Simulation summary

DFT-r2SCAN run on Mg3NF3 in Pm-3m, (110) surface finished: surface energy = 1.40 J/m2
DFT-r2SCAN run on V8MoCr2(20-1) slab in C2/m, monoclinic finished: surface energy = 2.71 J/m2
DFT-r2SCAN run on columbite-(Mn) (MnNb2O6), (010) surface finished: surface energy = 0.97 J/m2
DFT-r2SCAN run on Dy4CoCd(110) slab in F-43m, cubic, NM calculation finished: surface energy = 1.21 J/m2
DFT-r2SCAN run on LiAu7Al2 in I4/mmm, (100) surface finished: surface energy = 0.95 J/m2
r2SCAN+rVV10 run on Ca(OH)2 in P21/c, (10-1) surface finished: surface energy = 0.66 J/m2; vs measured: Ca(OH)2 (P-3m1): mean surface energy = 1.18 J/m² (296 K, total surface energy (enthalpy), heat of solution)
r2SCAN+rVV10 run on P(001) slab in C2/m, monoclinic finished: surface energy = 0.14 J/m2
r2SCAN+rVV10 run on NdCI(001) slab in C2/m, monoclinic finished: surface energy = 0.12 J/m2
DFT-r2SCAN run on LiFe3Ni12(114) slab in P4/mmm, tetragonal finished: surface energy = 2.15 J/m2
DFT-r2SCAN run on orthorhombic LaYO3(110) slab in Pnma, orthorhombic finished: surface energy = 1.32 J/m2
DFT-r2SCAN run on Nb3Se4(12-30) slab in P63/m, hexagonal finished: surface energy = 0.75 J/m2
DFT-r2SCAN run on AgAlTeSe(102) slab in I212121, orthorhombic finished: surface energy = 0.38 J/m2
r2SCAN+rVV10 run on Li4SnSe4 in Pnma, (011) surface finished: surface energy = 0.39 J/m2
DFT-r2SCAN run on Na3LaO3(21-31) slab in P-31m, trigonal (remark: perhaps lowered by a distortion) finished: surface energy = 0.30 J/m2
DFT-r2SCAN run on Ca2IrIn8(100) slab in P4/mmm, tetragonal finished: surface energy = 0.78 J/m2
DFT-r2SCAN run on MnGe(20-21) slab in P63/mmc, hexagonal finished: surface energy = 1.29 J/m2
DFT-r2SCAN run on Sr2In7(20-21) slab in P-3m1, trigonal finished: surface energy = 0.50 J/m2
DFT-r2SCAN run on CaPdBi(100) slab in Pnma, orthorhombic finished: surface energy = 0.80 J/m2
r2SCAN+D4 run on C6N4 in P21/c, (010) surface finished: surface energy = 0.16 J/m2
DFT-r2SCAN run on Sr2CoN2 in I4/mmm, (001) surface finished: surface energy = 0.70 J/m2
DFT-r2SCAN run on LuIrPtSi2(112) slab in P4/nmm, tetragonal finished: surface energy = 1.59 J/m2
DFT-r2SCAN run on MnFe7(314) slab in I4/mmm, tetragonal finished: surface energy = 2.39 J/m2
DFT-r2SCAN run on Fe3Sn4(510) slab in C2/m, monoclinic finished: surface energy = 0.99 J/m2
DFT-r2SCAN run on NdCo12B6(01-12) slab in R-3m, rhombohedral finished: surface energy = 2.63 J/m2